{"formula": "CoLaGe2", "sg": "Cmcm", "case": "(130) surface", "xc": "r²SCAN", "surface energy σ [J m⁻²]": 1.24}
{"formula": "W2N3", "sg": "Cm", "case": "(13-2) surface", "xc": "r²SCAN", "surface energy σ [J m⁻²]": 2.61}
{"formula": "LuRu", "sg": "Pm-3m", "case": "(221) surface", "xc": "r²SCAN", "surface energy σ [J m⁻²]": 2.00}
{"formula": "AlPtLa", "sg": "P-6m2", "case": "(10-11) surface", "xc": "r²SCAN", "surface energy σ [J m⁻²]": 0.96}
{"formula": "Li6NI3", "sg": "Fm-3m", "case": "(100) surface", "xc": "r²SCAN", "remark": "perhaps lowered by a distortion", "surface energy σ [J m⁻²]": 0.18}
{"formula": "SnLi2Te3", "sg": "Cmc21", "case": "(201) surface", "xc": "r2SCAN+rVV10", "surface energy σ [J m⁻²]": 0.40}
{"formula": "OsMgBiBaO6", "sg": "R3", "case": "(01-12) surface", "xc": "r²SCAN", "surface energy σ [J m⁻²]": 0.94}
{"formula": "ThMn4Al8", "sg": "I4/mmm", "case": "(101) surface", "xc": "r²SCAN", "surface energy σ [J m⁻²]": 1.62}